Within PET-OMat-S (machine-learned potential), trigonal ordered In0.5Ga0.5Sb (space group P3m1) (-1% (0001) biaxial strain) is found to have an E_strain of 1.833 meV per atom and a mean in-plane stress σ_∥ (positive = tensile) of -0.895 GPa.

trigonal Pd4Au3Ag2Sn3 (space group P-3m1) (-2.4% (11-20) biaxial strain) was studied in PET-OMat-S (machine-learned potential), where its E_strain equals 9.135 meV per atom and its mean in-plane stress σ_∥ (positive = tensile) equals -3.619 GPa.

Within PET-OMAD-S (machine-learned potential), rhombohedral lanthanum gallium oxide (space group R-3c) (-1.5% (0001) biaxial strain) is found to have an E_strain of 6.281 meV per atom and a mean in-plane stress σ_∥ (positive = tensile) of -5.553 GPa.

A sheet of Cr2IBr5 (+1% biaxial strain in its plane) was studied in PET-OMat-S (machine-learned potential), where its E_strain equals 1.079 meV per atom and its average in-plane stress σ_2D (+ tensile, − compressive) equals 0.366 N/m.

cubic ZrSiO4 (zirconium(IV) silicate) (space group F-43m) (-1.5% (110) biaxial strain) was studied in DFT-r2SCAN, where its E_strain equals 3.546 meV per atom and its mean in-plane stress σ_∥ (positive = tensile) equals -1.585 GPa.

Within DFT-PBE, a sheet of MoSeTe (-1.5% uniaxial strain along a shortest lattice vector) is found to have an E_strain of 2.453 meV per atom and a uniaxial membrane stress (negative in compression) of -1.465 N/m.

monoclinic YScAlInN4 (space group Cm) ([001] axis strained by +2.4%, remaining dimensions unchanged) was studied in DFT-r2SCAN, where its E_strain equals 5.058 meV per atom and its uniaxial stress σ (positive in tension) equals 5.794 GPa.

A two-dimensional crystal of ordered GaSe0.5S0.5 (under an in-plane biaxial strain of +2%) was studied in PET-OMAD-S+D3(BJ) (machine-learned potential), where its E_strain equals 6.740 meV per atom and its average in-plane stress σ_2D (+ tensile, − compressive) equals 1.800 N/m.

Within DFT-PBEsol, delafossite copper indium oxide (-2% (0001) biaxial strain) is found to have an E_strain of 6.991 meV per atom and a mean in-plane stress σ_∥ (positive = tensile) of -3.942 GPa.

Within DFT-PBEsol, monoclinic TaNbO5 (space group P2/m) (uniaxially strained by -0.75% along [010]) is found to have an E_strain of 0.611 meV per atom and a uniaxial stress σ (positive in tension) of -0.903 GPa.

Li3LaBi2 (space group P-3m1) (+2% biaxial strain in the (0001) plane) was studied in DFT-PBEsol, where its E_strain equals 4.651 meV per atom and its mean in-plane stress σ_∥ (positive = tensile) equals 1.663 GPa.

Within DFT-PBEsol, orthorhombic InAl2N3 (space group Cmc21) (uniaxially strained by -0.75% along [001]) is found to have an E_strain of 0.502 meV per atom and a uniaxial stress σ (positive in tension) of -1.682 GPa.

Within PET-OMat-S (machine-learned potential), W6Cr7 (space group R-3m) (+0.75% biaxial strain in the (0001) plane) is found to have an E_strain of 1.761 meV per atom and a mean in-plane stress σ_∥ (positive = tensile) of 2.700 GPa.

Within PET-MAD-S 1.6 (machine-learned potential), monoclinic ordered Sn0.25Si0.75O2 (space group C2/m) (uniaxially strained by -1% along [010]) is found to have an E_strain of 1.394 meV per atom and a uniaxial stress σ (positive in tension) of -5.242 GPa.

Within PET-OMat-S (machine-learned potential), TmZrSb (space group I4/mmm) (+3.6% uniaxial strain along [110]) is found to have an E_strain of 10.89 meV per atom and a uniaxial stress σ (positive in tension) of 3.747 GPa.

Within DFT-PBEsol, monoclinic SnSi3CGe3 (space group Cm) (uniaxially strained by -1% along [100]) is found to have an E_strain of 0.965 meV per atom and a uniaxial stress σ (positive in tension) of -1.565 GPa.

Within rigid-ion Morse (force field), orthorhombic ordered Zr0.5Ti0.5O2 (space group Cmmm) (+1% (001) biaxial strain) is found to have an E_strain of 3.295 meV per atom and a mean in-plane stress σ_∥ (positive = tensile) of 4.486 GPa.

HfSeS (space group P-3m1) (-3% biaxial strain in the (0001) plane) was studied in PBE+D3(BJ) (remark: doubtful), where its E_strain equals 19.14 meV per atom.

Within DFT (LDA), monoclinic In5GaN6 (space group Cm) (uniaxially strained by -1.6% along [001]) is found to have an E_strain of 1.854 meV per atom and a uniaxial stress σ (positive in tension) of -2.366 GPa.

Within DFT-PBEsol, orthorhombic PdNiSi2 (space group Pmc21) (uniaxially strained by +1% along [001]) (remark: doubtful) is found to have an E_strain of 0.922 meV per atom.

Within WC, rhombohedral RbLaS2 (space group R-3m) (-2% (0001) biaxial strain) is found to have an E_strain of 7.164 meV per atom and a mean in-plane stress σ_∥ (positive = tensile) of -1.801 GPa.

Within DFT-PBE, orthorhombic ordered Si0.5Ge0.5O2 (space group Cmmm) (uniaxially strained by +1.5% along [001]) is found to have an E_strain of 2.728 meV per atom and a uniaxial stress σ (positive in tension) of 6.702 GPa.

trigonal ordered Ga0.5Al0.5P (space group P3m1) (uniaxially strained by -3% along [11-20]) was studied in PBE+D3(BJ), where its E_strain equals 8.031 meV per atom and its uniaxial stress σ (positive in tension) equals -4.235 GPa.

Within EAM (force field), monoclinic PdCo2Ni (space group P21/m) (-1% (100) biaxial strain) is found to have an E_strain of 1.912 meV per atom and a mean in-plane stress σ_∥ (positive = tensile) of -2.514 GPa.

Within DFT-PBE, orthorhombic Ca2SnO4 (dicalcium stannate) (space group Pbam) (shear strain of +3.6% between the [100] and [010] directions) is found to have an E_strain of 3.693 meV per atom and a shear stress component of 2.407 GPa.

stannite copper zinc tin sulphide (uniaxially strained by +1.6% along [001]) was studied in DFT-PBEsol, where its E_strain equals 0.777 meV per atom and its uniaxial stress σ (positive in tension) equals 0.865 GPa.

Within rev-vdW-DF2, Ge2STe (space group Cm) (+2.4% uniaxial strain along [100]) is found to have an E_strain of 1.346 meV per atom and a uniaxial stress σ (positive in tension) of 0.682 GPa.

Within MACE-MPA-0 (machine-learned potential), tetragonal MnCo4Ni3 (space group P-4m2) ([001] axis strained by +2%, remaining dimensions unchanged) is found to have an E_strain of 3.736 meV per atom and a uniaxial stress σ (positive in tension) of 5.304 GPa.

trigonal ordered In0.75Ga0.125Al0.125N (space group P3m1) (uniaxially strained by -3% along [0001]) was studied in GFN1-xTB (tight binding), where its E_strain equals 5.315 meV per atom and its uniaxial stress σ (positive in tension) equals -3.478 GPa.

Within DFT-PBE, SnSi7C8 (space group R3m) (-1% biaxial strain in the (0001) plane) is found to have an E_strain of 3.766 meV per atom and a mean in-plane stress σ_∥ (positive = tensile) of -5.407 GPa.

Within PET-OMat-S (machine-learned potential), Mg3Ir (space group P63/mmc) (+4.5% biaxial strain in the (0001) plane, other dimensions held) is found to have an E_strain of 40.80 meV per atom and a mean in-plane stress σ_∥ (positive = tensile) of 7.026 GPa.

A two-dimensional crystal of Si3C5 (under an in-plane biaxial strain of +0.8%) was studied in GFN1-xTB (tight binding), where its E_strain equals 1.500 meV per atom and its average in-plane stress σ_2D (+ tensile, − compressive) equals 1.757 N/m.